First-principles data

| formula | space group | case | method | remark | surface energy per unit area [J/m2] |
|---|---|---|---|---|---|
| Ti3TaC2N2 | R-3m, No. 166 | (11-20) facet, 7.6 Å thick | r²SCAN+SOC | doubtful: it includes the strain energy of another functional's geometry | 3.30 |
| MgIrGe | P4/nmm, No. 129 | (100) facet, 12.2 Å thick | TM | doubtful: it includes the strain energy of another functional's geometry | 1.66 |
| Sr2PbO4-type manganese orthogermanate | - | (010) facet, 13.9 Å thick | SevenNet-l3i5 (machine-learned potential) | not the ground state | 0.98 |
| Cs2RhF4Cl2 | I4/mmm, No. 139 | (100) facet, 13.8 Å thick | BEEF-vdW | doubtful: it includes the strain energy of another functional's geometry | 0.20 |
| Hf2Zr2C3 | P-1, No. 2 | (001) facet, 5.6 Å thick | r2SCAN meta-GGA | - | 2.16 |
| SnTe3 | P4/nmm, No. 129 | (100) facet, 8.8 Å thick | r2SCAN meta-GGA | - | 0.19 |
| ScRu4Sn6 | I-42m, No. 121 | (001) facet, 4.9 Å thick | r²SCAN+D3(BJ) | - | 1.72 |
| YAlC | Cmcm, No. 63 | (110) facet, 13.0 Å thick | PET-OMAD-S (machine-learned potential) | - | 2.08 |